DFT results

At the harmonic transition-state theory on optB88-vdW//rev-vdW-DF2 level, the reaction Rh(CH2CHCH2)3* + H* → Rh(CH2CHCH2)2* + CH3CHCH2* on Rh(111) precovered with 5.1 H per nm² (1.57 nm² cell) (remark: the same calculation in rev-vdW-DF2 missed its lab check on clean surfaces' barriers; a lower path, on which other bonds change too, may exist; the path may rise further; only an estimate, as no saddle converged; may be too fast, as any rise to the separated fragments isn't counted) shows a log10(kf/s⁻¹) at 200 °C, per site at unit coverages of 6.7, a log10(kf/s⁻¹) at 300 °C, per site at unit coverages of 7.6 and a log10(kf/s⁻¹) at 400 °C, per site at unit coverages of 8.2.

According to harmonic transition-state theory on RPBE//rev-vdW-DF2, O2* → 2 O* on Ru(10-15) with 2.4 nm⁻² of preadsorbed Me-amd (1.69 nm² cell, Me-amd: N,N'-dimethylacetamidinate) (remark: an adsorbed state may be short-lived; it may split as it lands) has a log10 of the forward rate constant in s⁻¹ at 200 °C of 13.0, a log10 of the forward rate constant in s⁻¹ at 300 °C of 13.0 and a log10 of the forward rate constant in s⁻¹ at 400 °C of 13.0.

According to harmonic transition-state theory on r2SCAN+rVV10//rev-vdW-DF2, the reaction HI* → H* + I* on Ir(111) precovered with 2.5 Me-amd per nm² (1.61 nm² cell, Me-amd: N,N'-dimethylacetamidinate) (remark: the same calculation in rev-vdW-DF2 missed its lab check on clean surfaces' barriers; the saddle is mainly another motion than the bond's breaking) has a log10 of the forward rate constant in s⁻¹ at 200 °C of 10.5, a log10 of the forward rate constant in s⁻¹ at 300 °C of 11.0, a log10 of the forward rate constant in s⁻¹ at 400 °C of 11.3 and a log10 of the reverse reaction rate per site in s⁻¹ at unit coverages and 300 °C of -5.6.

According to harmonic transition-state theory on optB88-vdW//rev-vdW-DF2, (CH3)2NNH2(ads) → CH3N(CH2)NH2(ads) + H(ads) on Mo(110) at a CO precoverage of 10.7 nm⁻² (periodic surface cell of 1.12 square nanometres) (remark: the same calculation in rev-vdW-DF2 missed its lab check on clean surfaces' barriers; the barrier may be too high, as the path starts above the reactants' lowest state; may be too fast, as any rise to the separated fragments isn't counted; further bonds break past the saddle) has a log10 of the forward rate constant in s⁻¹ at 200 °C of 4.5, a log10 of the forward rate constant in s⁻¹ at 300 °C of 6.1 and a log10 of the forward rate constant in s⁻¹ at 400 °C of 7.3.

At the harmonic transition-state theory on optB88-vdW//rev-vdW-DF2 level, the reaction Al(C2H5)2(Cp)* → Al(C2H5)(Cp)* + C2H5* on Al-terminated θ-CuAl2(001) (remark: the same calculation in rev-vdW-DF2 missed its lab check on barriers; an adsorbate's ring lies on the surface, and has nearly left its metal) shows a log10 of the forward rate constant in s⁻¹ at 200 °C of 11.1, a log10 of the forward rate constant in s⁻¹ at 300 °C of 11.4 and a log10 of the forward rate constant in s⁻¹ at 400 °C of 11.7.